Simulation summary

YBO2Se [#36] was studied in PBEsol (remark: doubtful), where its directionally averaged hole effective mass (harmonic mean) equals 0.671 mₑ.

MgZnO2 [#65] (at 3 GPa) was studied in PBEsol, where its isotropic average of the lattice thermal conductivity tensor at room temperature equals 24.61 W/mK and its orientation-averaged phonon thermal conductivity at room temperature for isotopically pure material equals 26.13 W/mK.

Within HSE06, AgCuHgSiS4 [#82] is found to have an effective mass of electrons of 0.21 mₑ.

MgCd2ZnTe4 [#25] was studied in PBEsol (remark: doubtful), where its total (electronic + ionic) dielectric constant equals 10.6.

MgNi2As2 [#69] was studied in PBEsol, where its D(E) averaged from about 0.4 eV below to about 0.4 eV above E_F equals 0.464 states/eV per atom and its maximum phonon frequency at Γ (simulation cell) equals 289.8 1/cm.

Cd3ZnSeTe3 [R3m] was studied in PBEsol (remark: without LO-TO splitting), where its highest phonon wavenumber at q = 0 (without LO–TO splitting) equals 212 1/cm.

Ta3Cu [#123] was studied in HSE06, where its bulk modulus B equals 190 GPa.

Mg4TaNbN6 [#5] was studied in DD-r2SCANH, where its calculated electronic band gap equals 2.95 eV.

Within r²SCAN, In3Al2AsSb4 [#160] (-1.5% biaxial strain in the (0001) plane) is found to have a (0001) out-of-plane strain of 0.832 %.

YScRuAg [P4mm] was studied in LDA, where its formation energy equals -0.45 eV/atom.

Within HISS, BaSr2Zn3O6 [#5] is found to have a directionally averaged hole effective mass (harmonic mean) of 1.934 mₑ, a VRH shear modulus G of 37.38 GPa, a Hill Young's modulus E_H of 100.0 GPa, a maximum phonon frequency at Γ (simulation cell) of 667.9 1/cm, an energy of mixing ΔE_mix (reference states: BaZnO2 and SrZnO2, both in space group P3121) of 1.685 meV per atom and a Poisson's ratio (Voigt–Reuss–Hill average) of 0.338.

LaZrCo2 [#123] was studied in r²SCAN (remark: doubtful), where its mean Fermi speed equals 2.521 10⁵ m/s.